Computed values

| Crystal | Symmetry | Case | Functional | Result | experimental value |
|---|---|---|---|---|---|
| Nb2O7Sr3 | P4_2/mnm, #136 | - | r²SCAN | shear modulus of elasticity 67 GPa; E 177 GPa | - |
| spinel CoFe2O4 | Fd-3m, #227 | u: 4.0, double counting: following, bands: pbesol, kelvin: 600, wavelength: 633 | PBEsol+DMFT at 600 K with U = 4 eV and no U on the anions, paramagnetic, at long wavelengths | zero-frequency electronic refractive index n(0) within DMFT 2.246 | CoFe2O4 (Fd-3m): refractive index = 2.48 (at 589 nm) |
| Al4AsSb3 | P-43m, #215 | - | r2SCAN+rVV10 | r2SCAN phonon thermal conductivity in the a direction at 300 K from Boltzmann transport theory 43.72 W/m-K; κL along b at 300 K (r2SCAN, phonon BTE) 43.72 W/m-K; c-axis lattice thermal conductivity at 300 K from the Boltzmann transport equation with r2SCAN 43.72 W/m-K; Λ50 at 300 K (phonon BTE, r2SCAN) 412.4 nm; isotropic average of the lattice thermal conductivity tensor at 300 K without isotopic disorder (phonon Boltzmann equation, r2SCAN meta-GGA) 44.88 W/m-K; r2SCAN BTE 4ph share of heat-carrying phonon scattering at T = 300 K 18.0 % | - |
| CaCo2O4 | I4_1/a, #88 | - | r2SCAN+U+rVV10 | E_f -1.76 eV per atom | - |